Simulation summary

complex of one oxygen vacancy and 2 hydrogen atoms near the m-HfO2(001)/a-SiO2 interface, defect depth 0.5 Å from interface 2, host m-HfO2 by r2SCAN meta-GGA (remark: one site in one model; includes a wider rearrangement of the stack; not checked against measurements) -> binding energy against dissociation into 2 free H atoms (positive = bound), with charge +1 conserved 5.14 eV, binding energy against dissociation into 2 free H atoms (positive = bound), with charge 0 conserved 6.69 eV, binding energy (positive if bound) relative to 2 free H atoms (Fermi level at mid-gap of monoclinic HfO2) 6.19 eV, binding energy (positive if bound) relative to 2 free H atoms (Fermi level at the CBM of monoclinic HfO2) 6.48 eV
O-vacancy defect with 2 added H near the interface of amorphous SiO2 on amorphous InGaZnO4, model 2, at a depth of 2.3 Å in amorphous InGaZnO4 from interface 1 by r2SCAN meta-GGA (remark: one site in one model; not checked against measurements) -> binding energy against dissociation into 2 free H atoms (positive = bound), with charge +1 conserved 5.33 eV
an O vacancy with added 2 H near the interface of amorphous Al2O3 on amorphous SiO2, 2.1 Å into the amorphous Al2O3 from interface 1 by r2SCAN meta-GGA (remark: one site in one model; an unsure charge correction; a lower structure may be missing; not checked against measurements) -> binding energy against dissociation into 2 free H atoms (positive = bound), with charge +2 conserved 4.47 eV, binding energy of 2 H relative to free atoms (positive = bound), with the Fermi level at midgap of amorphous Al2O3 4.47 eV
an O vacancy with added 2 H near the interface of amorphous Al2O3 on amorphous InGaZnO4, 2.4 Å into the amorphous InGaZnO4 from interface 1 by HISS (remark: one site in one model; a nearby site is lower; a lower state of another sort isn't counted; a lower structure may be missing; not checked against measurements) -> binding energy against dissociation into 2 free H atoms (positive = bound), with charge +2 conserved 6.20 eV
complex of one indium vacancy and 2 hydrogen atoms near the a-HfO2/a-In3GaZn2O8 interface, at a depth of 3.2 Å in amorphous In3GaZn2O8 from interface 1 by r2SCAN meta-GGA (remark: one site in one model; includes a wider rearrangement of the stack; not checked against measurements) -> binding energy against dissociation into 2 free H atoms (positive = bound), with charge 0 conserved 8.78 eV, binding energy of 2 H relative to free atoms (positive = bound), with the Fermi level at the valence band maximum of amorphous In3GaZn2O8 8.63 eV
near-interface Zn vacancy with 2 added H in an amorphous HfO2/amorphous InGaZn4O7 stack, at a depth of 2.2 Å in amorphous InGaZn4O7 from interface 1 by r2SCAN meta-GGA (remark: one site in one model; includes a wider rearrangement of the stack; not checked against measurements) -> binding energy of 2 H relative to free atoms (positive = bound), with the Fermi level at midgap of amorphous InGaZn4O7 8.29 eV, Eb relative to 2 free H atoms (positive if bound), EF at the CBM of a-InGaZn4O7 6.97 eV
O vacancy with added 2 H near the interface of orthorhombic Hf0.5Zr0.5O2(100) on amorphous SiO2, 0.3 Å from interface 1, on the orthorhombic Hf0.5Zr0.5O2 side by r2SCAN meta-GGA (remark: one site in one model; includes a wider rearrangement of the stack; not checked against measurements) -> binding energy against dissociation into 2 free H atoms (positive = bound), with charge +1 conserved 4.86 eV
an O vacancy with added 2 H near the interface of amorphous HfO2 on amorphous InGa3Zn2O8, 6.3 Å into the amorphous InGa3Zn2O8 from interface 1 by r2SCAN meta-GGA (remark: one site in one model; the passivant doesn't stay bonded at the defect; a nearby site is lower; a lower state of another sort isn't counted; not checked against measurements) -> Eb relative to 2 free H atoms (positive if bound), EF at the CBM of a-InGa3Zn2O8 5.48 eV